Simulation summary

oxidation of the Ge-Si bond of Ge(OH)3-SiH3, a molecular model of SiGe, by CH₃C(O)OOH with HF in aqueous solution, nonconcerted oxidation, 3 additional explicit H₂O, 1 M preformed etchant complex by ωB97M-V/SMD//B3LYP-D4 (remark: this method missed its lab check) => electronic energy of the seventh intermediate relative to the separated reactants (with the bond broken and nothing in its place) -60.0 kJ/mol, electronic energy of the eighth intermediate relative to the separated reactants (with the bond broken and nothing in its place) -73.1 kJ/mol, electronic energy of the ninth transition state relative to the separated reactants (Ge-O forms, O-O breaks and 3 H transfers) -30.1 kJ/mol, electronic energy of the product complex relative to the isolated reactants -522.3 kJ mol⁻¹